Computed values

a free-standing (011) film of 6 cation layers cut from polar orthorhombic (Pca21) ZrO2, polar axis c, with 1 × (OH⁻ added on the positive face and H⁺ added on the negative face) per 38 Å² cell by r2SCAN+rVV10 (remark: not checked against measurements) => mean bond length in cation layer 1 (counted from the polarization's positive face) 2.093 Å, mean bond length in cation layer 2 (counted from the polarization's positive face) 2.142 Å, mean bond length in cation layer 3 (counted from the polarization's positive face) 2.151 Å, mean bond length in cation layer 4 (counted from the polarization's positive face) 2.147 Å, mean bond length in cation layer 5 (counted from the polarization's positive face) 2.156 Å, mean bond length in cation layer 6 (counted from the polarization's positive face) 2.095 Å
free-standing HfO2 slab (parent phase: polar orthorhombic Pca21, orientation: (111), cation layers: 4), uncapped clean surfaces, c-axis polar by r2SCAN+rVV10 (remark: not checked against measurements) => mean bond length in cation layer 1 (counted from the polarization's positive face) 2.104 Å, mean bond length in cation layer 2 (counted from the polarization's positive face) 2.121 Å, mean bond length in cation layer 3 (counted from the polarization's positive face) 2.125 Å, mean bond length in cation layer 4 (counted from the polarization's positive face) 2.106 Å
isolated slab with 6 metal-atom layers built from bulk P21/c Hf0.5Zr0.5O2 in the (010) orientation, alternating Hf and Zr planes, 1 HCl adsorbed per 27 Å² cell on each surface by r2SCAN+rVV10 (remark: not checked against measurements; sensitive to the arrangement of H) => mean bond length in cation layer 1 (counted from the face with the higher vacuum level) 2.169 Å, mean bond length in cation layer 2 (counted from the face with the higher vacuum level) 2.130 Å, mean bond length in cation layer 3 (counted from the face with the higher vacuum level) 2.134 Å, mean bond length in cation layer 4 (counted from the face with the higher vacuum level) 2.134 Å, mean bond length in cation layer 5 (counted from the face with the higher vacuum level) 2.130 Å, mean bond length in cation layer 6 (counted from the face with the higher vacuum level) 2.169 Å
freestanding anatase (I41/amd) TiO2 (001) slab with 8 cation layers, bare surfaces by r2SCAN+rVV10 (remark: not checked against measurements) => mean bond length in cation layer 1 (counted from the surface, mean of both faces) 1.879 Å, mean bond length in cation layer 2 (counted from the surface, mean of both faces) 1.944 Å, mean bond length in cation layer 3 (counted from the surface, mean of both faces) 1.945 Å, mean bond length in cation layer 4 (counted from the surface, mean of both faces) 1.944 Å